Computed values

With DFT (LDA), we obtain for lutetium tantalate (Cmc2_1) a formation energy of -3.52 eV per atom. Calculations on SrCaLa2Cu (P4/mmm) with vdW-DF-cx (remark: doubtful: it includes the strain energy of another functional's geometry) yield a formation energy of 0.16 eV per atom.